Calculated properties

crystal  case  functional  remark  reaction threshold energy from thermochemistry at 0 K [eV]
the gas-phase ion-pair formation e⁻ + CH2OH → HOCH⁺ + H⁻ + e⁻  parent molecule: hydroxymethyl radical  r²SCAN-D4//ωB97X-D3(BJ)  not checked against measurements  11.68
O$_2$CH⁻ + H dissociation channel of electron attachment to an isolated HCOOH molecule  parent molecule: formic acid  ωB97M-V//ωB97X-D3(BJ)  not checked against measurements  1.26
gas-phase dissociative ionization e⁻ + SnMe(vinyl) → Sn(vinyl)⁺ + CH3 + 2 e⁻  -  r²SCAN-D4//ωB97X-D3(BJ)  not checked against measurements  8.99
the gas-phase dissociative ionization e⁻ + SiO(OH) → Si(OH)⁺ + O + 2 e⁻  -  B2GP-PLYP-D3(BJ)//ωB97X-D3(BJ)  not checked against measurements  12.28